Compound; Case; Theory; Remark; Result
(101) surface of α-cristobalite SiO2 with a single-silanol density of 4.9 nm⁻²; "F atom (in HF, which has no bond to the surface; bonded to H; accepting 2 H bonds from O, donating an H bond to O) of reacted atomic F (turned into HF (with H from the slab, with no bond to the surface)), surface coverage 0.61 nm⁻²"; r2SCAN ΔSCF on r2SCAN+rVV10 geometries; "not checked against measurements; other products may be lower"; initial-state part of the F 1s shift (relative to F bonded to H in gaseous HF) 0.32 eV
Si0.5Ge0.5(100), with OH on each dimer's Si and H on its Ge, on alternate sides of the row; "F atom (in C4F6; bonded to C; F-C 1.31 Å; one of 3 alike) of reacted hexafluorobutadiene (inserted into a surface Ge-Si bond), coverage 0.82 per nm²"; r2SCAN ΔSCF on r2SCAN+rVV10 geometries; "not checked against measurements; one random arrangement of the alloy; other products may be lower"; initial-state part of the F 1s shift (relative to F bonded to C in gaseous C4F6, a mean over 6 such atoms) -0.13 eV
hydroxylated (111) surface of bixbyite-type In2O3 with a bridging OH coverage of 3.4 nm⁻²; "F atom (in F5W; bonded to W; F-W 1.84 Å; one of 2 alike) of the adsorbed product of the step O-H* + WF6 → O-WF5* + HF, surface coverage 0.56 nm⁻²"; r2SCAN ΔSCF on r2SCAN+rVV10 geometries; "not checked against measurements; the product may have lower forms"; initial-state part of the F 1s shift (relative to F bonded to W in gaseous WF6) -1.43 eV
fluorinated ZnO(10-10) (wurtzite) with F at 11.9 per nm²; "F atom (in F6W; bonded to W; one of 2 alike) of reacted WF6 (split into F5W (on O and Zn) and F (on Zn)), surface coverage 0.75 nm⁻²"; r2SCAN ΔSCF on r2SCAN+rVV10 geometries; "not checked against measurements; the surface is metastable, as it has a lower form; other products may be lower"; initial-state part of the F 1s shift (relative to F bonded to W in gaseous WF6) -0.08 eV